{"compound": "MgZnO2", "space_group": "P3m1", "system": "(11-20) surface, 6.6 Å film", "method": "LDA", "IP [eV]": 6.04}